Simulation summary

formula, space group, case, functional, remark, mean outward shift of the defect site's first shell of neighbours [Å], largest shift of a host atom [Å]
tetragonal SnGeSi4, "I-4m2, tetragonal", "neutral Ge-on-Si antisite defect (next to 2 Ge and 2 Si), periodic cell with 30 atoms", r²SCAN, -, 0.041, 0.042
rhombohedral CsK2Cu3Sb2, "R-3m, rhombohedral", "neutral Sb vacancy, periodic cell with 32 atoms", r²SCAN, -, -0.076, 0.486
monoclinic Zr3V2C5, "C2/m, monoclinic", "neutral Zr-on-vanadium antisite defect, periodic cell with 30 atoms", r²SCAN, -, 0.096, 0.105
tetragonal TiVAl2, "I4/mmm, tetragonal", "neutral Al vacancy, periodic cell with 36 atoms", r²SCAN, -, -0.017, 0.068
Mg3Zn8Sn, P3m1, "neutral Mg-on-Zn antisite (site 2 of 4), 36-atom cell", r²SCAN, -, 0.046, 0.105
monoclinic ordered In0.875Ga0.125P0.75Sb0.25, "Cm, monoclinic", "neutral In vacancy (site 2 of 5), periodic cell with 32 atoms", r²SCAN, -, -0.662, 2.393
Pd2Ag5, C2/m, "neutral Ag vacancy (site 3 of 3), 28-atom cell", r²SCAN, -, -0.036, 0.074
monoclinic BaHBr2, "P2/m, monoclinic", "neutral Ba vacancy (16-fold site), periodic cell with 32 atoms", GGA-PBEsol, -, -0.026, 0.398
Mg2Cu3Ge, R-3m, "neutral Ge vacancy, 24-atom cell", r²SCAN, -, -0.039, 0.059
cubic CaLaPt4, "F-43m, cubic", "neutral Ca-on-La antisite defect, periodic cell with 24 atoms", r²SCAN, -, -0.025, 0.080
tetragonal TiCrCo2, "P4/mmm, tetragonal", "neutral Ti-on-Co antisite defect, periodic cell with 32 atoms", r²SCAN, doubtful, 0.071, 0.095
rhombohedral BiSb2Te4, "R-3m, rhombohedral", "neutral Bi vacancy, periodic cell with 28 atoms", r²SCAN+D3(BJ), -, -0.010, 0.339
cubic ScCoGa3, "Pm-3m, cubic", "neutral Ga vacancy (14-fold site), periodic cell with 30 atoms", r²SCAN, -, -0.019, 0.305
tetragonal CrMn2Pt, "P4/mmm, tetragonal", "neutral Cr-on-Pt antisite defect, periodic cell with 32 atoms", r²SCAN, doubtful, -0.020, 0.047
Hg2Zn4SeTe5, Cm, "neutral Te-on-Hg antisite (next to 2 Se and 2 Te), 36-atom cell", r²SCAN, -, 0.172, 0.437
tetragonal Mo5CuAl2, "P-4m2, tetragonal", "neutral Mo-on-Cu antisite defect, periodic cell with 32 atoms", r²SCAN, -, 0.004, 0.064